dissociation of adsorbed SiHCl₃ into SiCl₃* and H* on Si-terminated MoSi₂(112) (tetragonal phase) bearing 1.8 C₆H₆ per nm², periodic surface cell of 1.65 square nanometres
functional: harmonic transition-state theory on rev-vdW-DF2
remark: this method missed its lab check on clean surfaces' barriers; any barrier to entering the layer is left out; only an estimate, as no saddle converged; may be too fast, as any rise to the separated fragments isn't counted
log₁₀ of the reaction probability per gas-surface collision at 300 °C, without blocking by the layer: -2.7

interstitial O near the interface of amorphous HfO2 on amorphous InGa3Zn2O8, 0.4 Å into the amorphous InGa3Zn2O8 from interface 2, bonded to 1 Ga + 1 Hf + 1 O at charge 0, bonded to 1 Ga + 2 Hf + 1 Zn at charge -2
functional: HISS
remark: one site in one model; the same calculation in HSE06 missed its lab check
spacing of the (q/q−1) and (q+1/q) charge transition levels, U_eff = ε(q/q−1) − ε(q+1/q), at q = -1: -0.81 eV

ordered Hf₀.₅Zr₀.₅O₂ (space group Pc, no. 7), Al on the Zr site adjacent to interstitial H, M_tot = 1 μ_B at q = -1, M_tot = 0 μ_B at q = -2, metastable state at q = -2
functional: HISS + one-dimensional multiphonon theory with HSE06 coupling
remark: one charge is never the lowest (negative U); such values missed their lab check badly, and real capture can be far faster
direct multiphonon electron capture cross-section at room temperature, charge state -1: 1e-19 cm²

6-fold site of α-AlF₃(011̄2), reaction Al* + 3 F* + Hhfac(g) → Al vacancy + AlF2(hfac)(g) + HF(g) at a top Al atom (originally bonded to 6 F), in-plane supercell area: 1.92 nm2
functional: rev-vdW-DF2//r2SCAN+rVV10
remark: r2SCAN+rVV10 missed its lab check on which materials etch
net reaction energy per atom removed: 4.01 eV